nitrogen incorporated in place of oxygen in the amorphous InGaZnO4 network (oxygen site, original nearest neighbors: Ga 1.83 Å, In 2.11 Å, In 2.18 Å, In 2.27 Å) was studied in HSE06 hybrid DFT (remark: a learned potential made the glass; not checked against measurements, and a related check on crystals missed; one site in one model), where its reaction energy for filling the oxygen vacancy with ½N2 (charge state 0 → -1, Fermi level at the CBM, negative if favorable) equals 0.13 eV and its reaction energy for filling the oxygen vacancy with ½N2 (charge state +2 → -1, Fermi level at the CBM, negative if favorable) equals -0.47 eV.
One impact of a neutral 25 eV Ar atom on rearranged form of amorphous SiO2 with F (incident along the normal, on a line that passes 0.81 Å from F at the top and 1.47 Å from Si 1.3 Å below the top, slab at 0 K, at the moment of the greatest force on the projectile) was studied in PBEsol on r²SCAN geometries (remark: not checked against measurements; one trajectory, not a mean; a learned potential made the glass), where its potential energy V (zero for the slab at rest with the projectile far away) equals 7.75 eV.